Compound; Case; Method; Remark; Final length of the Si-O bond formed in the reaction [Å]
amorphous Si3N4 with 4.3 NH2 and 4.3 NH per nm²; reaction NH2* + H2O2 → OOH* + NH3 (surface group's replacement), in-plane supercell area of 1.16 nm²; r2SCAN+rVV10; "its edge-sharing tetrahedra may be unusually reactive; one patch of a glass that a learned potential made"; 1.69